[MS2] cubic TiN [F-43m]: mean density of states in a window of roughly ±0.4 eV centred on E_F = 0.390 states/eV per atom
[r2SCAN meta-GGA] Ti8GaC4 [I4/m]: mean density of states in a window of roughly ±0.4 eV centred on E_F = 0.558 states/eV per atom